Simulation summary

bilayer of GaSe-type GaInSe2 (Se-Ga-In-Se from the bottom) on GaSe-type GaInSe2 (Se-In-Ga-Se from the bottom) midway between AbbA BccB and AbbA CaaC stacking, sites lettered from the bottom, anions in capitals; rev-vdW-DF2 (remark: not checked against measurements; sensitive to the choice of valence shells); energy relative to AbbA BccB stacking 18.00 meV per unit cell; interlayer spacing between the facing atomic planes 3.262 Å
bilayer of GaSe-type GaInTe2 (Te-Ga-In-Te from the bottom) in AbbA AbbA stacking, sites lettered from the bottom, anions in capitals; rev-vdW-DF2 (remark: not checked against measurements; sensitive to the choice of valence shells); energy relative to AbbA BccB stacking 99.00 meV per unit cell; interlayer spacing between the facing atomic planes 4.164 Å
bilayer of GaSe-type In2SSe (S-In-In-Se from the bottom) on GaSe-type In2SSe (Se-In-In-S from the bottom) in AbbA AbbA stacking, sites lettered from the bottom, anions in capitals; rev-vdW-DF2 (remark: not checked against measurements; sensitive to the choice of valence shells); energy relative to AbbA BccB stacking 96.57 meV per unit cell; interlayer spacing between the facing atomic planes 3.702 Å